First-principles data

According to r2SCAN+rVV10, Na2LaPrS4 (P2/m) has a hole mass (normal to the bc plane) of 0.92 m_e, a hole mass (along c) of 2.5 m_e and a hole mass (along b) of 2.5 m_e.

At the r2SCAN+rVV10 level, Cs2HgCl4 (cesium mercury chloride) (Pnma) shows an elastic constant (C11) of 37.8 GPa, an elastic constant (C12) of 9.4 GPa, an elastic constant (C13) of 7.7 GPa, an elastic constant (C22) of 22.5 GPa, an elastic constant (C23) of 9.3 GPa and an elastic constant (C33) of 14.9 GPa.